DFT results

When Ga$_{3}$Co$_{2}$Ti$_{3}$ in P-62m, hexagonal is calculated with PBEsol, the elastic constant C33 is 215.5 GPa, the elastic constant C44 is 95.56 GPa, the Poisson's ratio (Hill average) is 0.277, the longitudinal speed of sound in a polycrystal is 6.081 km/s, the transverse speed of sound in a polycrystal is 3.378 km/s and the elastic Debye temperature is 465.5 K.
We ran PBEsol on MoNbCSn in P-3m1 and found that its elastic constant C33 is 297.6 GPa, its elastic constant C44 is 87.51 GPa, its Poisson's ratio (Hill average) is 0.316, its longitudinal speed of sound in a polycrystal is 5.757 km/s, its transverse speed of sound in a polycrystal is 2.989 km/s and its elastic Debye temperature is 404.0 K.
When Mo2Co in I4/mcm is calculated with HSE06, the elastic constant C33 is 462.6 GPa, the elastic constant C44 is 141.7 GPa, the Poisson's ratio (Hill average) is 0.317, the longitudinal speed of sound in a polycrystal is 6.696 km/s, the transverse speed of sound in a polycrystal is 3.470 km/s and the elastic Debye temperature is 484.3 K.
We ran rVV10 on SiGeS$_{2}$Se$_{2}$ in P-3m1, trigonal and found that its elastic constant C33 is 35.55 GPa, its elastic constant C44 is 7.09 GPa and its Poisson's ratio (Hill average) is 0.307.